DFT results

compound & symmetry & case & theory & result \\
\hline
CuCdAuSiTe$_{4}$ & I$\bar{4}$ & - & r2SCAN+rVV10 & κ$_{L}$ along the highest-κ direction at 300 K (r2SCAN, BTE) 0.56 W m-1 K-1 \\
CaGa$_{9}$ZrO$_{15}$(BO$_{3}$) & P6$_{3}$/m & - & DFT (r2SCAN) & κ$_{L}$ along the highest-κ direction at 300 K (r2SCAN, BTE) 3.69 W m-1 K-1 \\
sulvanite Cu$_{3}$VS$_{4}$ & - & - & DFT (r2SCAN) & κ$_{L}$ along the highest-κ direction at 300 K (r2SCAN, BTE) 8.70 W m-1 K-1 \\
NaZn$_{2}$AlS$_{4}$ & I$\bar{4}$2m & - & r2SCAN+rVV10 & κ$_{L}$ along the highest-κ direction at 300 K (r2SCAN, BTE) 5.86 W m-1 K-1 \\
NaGe$_{2}$N$_{3}$ & Cmc2$_{1}$ & - & DFT (r2SCAN) & κ$_{L}$ along the highest-κ direction at 300 K (r2SCAN, BTE) 32.79 W m-1 K-1 \\
MgAl2GeN4 & Pmn21 & temperature: 300 & DFT (r2SCAN) & κ$_{L}$ along the highest-κ direction at 300 K (r2SCAN, BTE) 92.51 W m-1 K-1; κ$_{L}$ (avg., isotopically pure, 300 K, r2SCAN-BTE) 98.76 W m-1 K-1; relative weight of four-phonon processes in the scattering of heat-conducting phonons at 300 K (r2SCAN Boltzmann transport) 1.6 %; phonon mean free path at which the normalized cumulative κ$_{L}$ reaches 0.5 (BTE with r2SCAN, T = 300 K) 348.2 nm; lattice thermal conductivity along the a axis at 300 K from the Boltzmann transport equation with r2SCAN 92.40 W m-1 K-1; κ$_{L}$ along b at 300 K (r2SCAN, phonon BTE) 84.60 W m-1 K-1 \\
BaCuScS$_{3}$ & Cmcm & - & DFT (r2SCAN) & κ$_{L}$ along the highest-κ direction at 300 K (r2SCAN, BTE) 4.32 W m-1 K-1 \\
InAsTe3 & P21/c & temperature: 300 & DFT (r2SCAN) & κ$_{L}$ along the highest-κ direction at 300 K (r2SCAN, BTE) 0.46 W m-1 K-1; κ$_{L}$ (avg., isotopically pure, 300 K, r2SCAN-BTE) 0.35 W m-1 K-1; relative weight of four-phonon processes in the scattering of heat-conducting phonons at 300 K (r2SCAN Boltzmann transport) 19.0 %; phonon mean free path at which the normalized cumulative κ$_{L}$ reaches 0.5 (BTE with r2SCAN, T = 300 K) 5.0 nm; lattice thermal conductivity along the a axis at 300 K from the Boltzmann transport equation with r2SCAN 0.34 W m-1 K-1; κ$_{L}$ along b at 300 K (r2SCAN, phonon BTE) 0.31 W m-1 K-1 \\